Al on Si's site next to interstitial Ni in diamond cubic Si (space group Fd-3m) (charge 0, spin 1/2, about Cs symmetry, nucleus: Si with 4 Si at 2.34 to 2.36 Å, 4.51 Å from the atom with the most spin, mean of 2 alike) was studied in r2SCAN on HSE06 geometries (remark: the isotropic part lacks core polarization), where its ²⁹Si isotropic hf coupling (Axx + Ayy + Azz)/3 equals -14.6 MHz and its anisotropic part b of the silicon-29 hyperfine interaction (where A∥ = a + 2b) equals -3.39 MHz.